Simulation summary

[r²SCAN+rVV10] amorphous SiO2 of ordinary density, built by bond switching, reaction Si-O + NH3 → Si-NH2 + H-O of one molecule with one Si-O bond, at one 1.61 Å bond picked as typical, with the attacked Si bonded to 4 O, and the leaving O to 2 Si at an angle of 146° to the bond (remark: barely checked against measurements; the glass is a bond-switching model; probably about 0.2 eV too low, to judge by coupled cluster on molecules): transition-state energy (relative to the free gas and the empty glass) = 1.83 eV